Calculated properties

the elementary step Al(CH3)Br2* + * → AlBr2* + CH3* on Mo(321) was studied in r2SCAN+rVV10//rev-vdW-DF2 (remark: the same calculation in rev-vdW-DF2 missed its lab check; only an estimate, as no saddle converged; a reactant or product has no intact minimum), where its E_TS − E(gas-phase reactant) equals -2.11 eV. Within RPBE//rev-vdW-DF2, RuO4* → RuO3* + O* on Ru(10-15) precovered with 8.9 O/nm² (1.35 nm² cell) (remark: the barrier may be too high, as the path starts above the reactants' lowest state; the layer rearranges into a higher form than its reference, and a lower one may exist; the search may have missed a lower arrangement of the layer; the saddle is mainly another motion than the bond's breaking) is found to have an E_TS − E(gas-phase reactant) of -1.06 eV and a transition-state destabilisation relative to the clean surface, both energies referenced to the gas (positive = less stable) of 3.52 eV.